Simulation summary

compound	case	method	remark	result
O vacancy with added OH near the interface of SiO2 on Si(001) (model 2)	0.8 Å from interface 1 on the Si side	DFT (r2SCAN)	one site in one model; a lower structure may be missing; not checked against measurements	binding energy (positive if bound) relative to a free OH radical (charge 0 before and after) 3.02 eV; binding energy (positive if bound) relative to a free OH radical (Fermi level at the VBM of Si) 4.01 eV; binding energy (positive if bound) relative to a free OH radical (Fermi level at mid-gap of Si) 3.63 eV; binding energy (positive if bound) relative to a free OH radical (Fermi level at the CBM of Si) 3.25 eV
Si dangling bond (backed by three O) with added OH near the interface of SiO2 on Si0.5Ge0.5(001) strained to Si	3.2 Å from interface 2 on the amorphous SiO2 side	DFT (r2SCAN)	one site in one model; the site was built around H, so may be tight; a lower structure may be missing; not checked against measurements	binding energy (positive if bound) relative to a free OH radical (charge 0 before and after) 5.90 eV; binding energy (positive if bound) relative to a free OH radical (Fermi level at the VBM of Si0.5Ge0.5) 5.90 eV; binding energy (positive if bound) relative to a free OH radical (Fermi level at mid-gap of Si0.5Ge0.5) 5.90 eV; binding energy (positive if bound) relative to a free OH radical (Fermi level at the CBM of Si0.5Ge0.5) 5.90 eV